- YMnNi4 (space group F-43m): PBEsol DOS near E_F (about ±0.4 eV) 0.844 states/eV per atom, spin polarization ratio near the Fermi energy -33.69 %, largest local magnetic moment (spin contribution) 3.840 Bohr magnetons
- CsAuTe2Se (space group C2/c), (100) surface plane, thickness t = 9.7 Å: PBEsol EA 4.07 eV
- Fr4RbBr5 (space group Immm), (010) surface plane, thickness t = 10.9 Å: HSE06 EA 1.39 eV
- Ti5Mo (space group P-1), (001) surface plane, thickness t = 6.6 Å: r2SCAN average nearest-neighbour interatomic distance 2.590 Å, slab thickness between the outermost nuclei 4.192 Å, minimum distance between any two atoms 2.560 Å
- RhIn2 (space group P4/mmm): PBEsol DOS near E_F (about ±0.4 eV) 0.489 states/eV per atom
- CrCoB (space group Fmmm), neutral missing boron atom, pure-element reservoirs, 36-atom supercell: r2SCAN (remark: doubtful) formation energy 1.63 eV
- Pd2Cu2In (space group C2/m): WC DOS near E_F (about ±0.4 eV) 0.365 states/eV per atom
- Ag6Cu (space group R-3m), (11-20) surface plane, thickness t = 5.7 Å: r2SCAN workfunction 4.13 eV